compound & symmetry & case & functional & remark & result \\
\hline
OH- and NH-covered beta-phase Si3N4(0001) (6.0 and 6.0 per nm², respectively) & - & intact adsorbed InMe3, at a coverage of 0.67/nm² & r2SCAN on r2SCAN+rVV10 geometries & the surface is metastable, as it has a lower form & ΔE_vac relative to the adsorbate-free surface -0.21 eV \\
Ta5N6 & P6_3/mcm, #193 & hydrogen hopping between interstitial positions, rate-limiting transition state for 3D diffusion, H adjacent to 1 N & r2SCAN & the real crystal is probably full of vacancies, unlike this ideal one & nearest H–N separation 1.04 Å; distance from H to the nearest ideal N lattice site 0.92 Å; H jump distance 3.54 Å \\
monoclinic zirconium dioxide & P2_1/c, #14 & yttrium–germanium complex (Y_Zr–Ge_Zr), lowest-energy configuration for each charge state & DD-r2SCAN & the pair may not be bound; not checked against measurements & Ω_rel for q = -3 with EF at the valence-band maximum 19.7 Å³; trace of the relaxation volume tensor for q = -3, EF at the CBM 18.8 Å³; sensitivity of the defect formation energy to biaxial tensile strain in the (001) plane, charge state -3, electron chemical potential at the VBM -337 meV/%; strain derivative of the defect formation energy under uniaxial tension along [100], charge state -3, Fermi level at the VBM -226 meV/% \\
a free-standing (010) film of 6 cation layers cut from antipolar orthorhombic (Pbca) Hf0.5Zr0.5O2 & - & indexed on a 10.0 × 5.2 × 5.1 Å cell, Hf and Zr in alternate planes, with 2 × (O replaced by NH) on each face per 51 Å² cell & r2SCAN on r2SCAN+rVV10 geometries & not checked against measurements; the bare film is only metastable & substitution energy relative to the clean slab, per O replaced by NH, with NH3 as reactant and H2O as by-product (negative if exothermic) 0.948 eV \\
amorphous In-Zn oxide (In:Zn = 5:1) & - & In atom (bonded to 5 O at 2.05 to 2.42 Å), defect-free, quenched sample 7 & r2SCAN & such values missed their lab check, which had only other elements; a learned potential made the glass & C_Q (e²qQ/h) of ¹¹⁵In -230 MHz; quadrupolar asymmetry parameter ηQ 0.57 \\
rock-salt magnesium oxide & - & vacancy–boron complex (Va_Mg–B_Mg), in the q = -1 charge state & r2SCAN & such values missed their lab check, which had only other elements; the frozen core may make Mg's shifts 10 to 20% too large & Mg 2p ΔBE (initial state, defective minus perfect crystal, 2-atom average at 2.6 Å from the defect center) -0.04 eV; Mg 2p ΔBE (initial state, defective minus perfect crystal, 2-atom average at 4.1 Å from the defect center) -0.52 eV; initial-state ΔBE(Mg 2p) vs. defect-free crystal (single atom at r = 4.3 Å from defect center) 0.20 eV; initial-state ΔBE(Mg 2p) vs. defect-free crystal (single atom at r = 4.6 Å from defect center) -0.47 eV \\
hafnon (hafnium silicate) & - & hydrogen–silicon complex (H_i–Si_Hf), charge +1, atom: O with 2 Si at 1.67 to 1.69 Å and 1 Hf at 2.19 Å, 1.7 Å from the defect & r2SCAN & - & O Bader charge q (ground state) -1.59 e; defect-induced change in the Bader charge on oxygen -0.11 e \\
the reaction CH2* → CH* + H* on Al/Rh-terminated RhAl(110) precovered with 5.9 Al(CH3) per nm² & - & 1.01 nm² cell & harmonic transition-state theory on RPBE//rev-vdW-DF2 & the surface itself rearranges; only an estimate, as no saddle converged & log10 of the forward rate coefficient in s⁻¹ at 200 °C -2.3; log10 of the forward rate coefficient in s⁻¹ at 300 °C 0.4; log10 of the forward rate coefficient in s⁻¹ at 400 °C 2.3 \\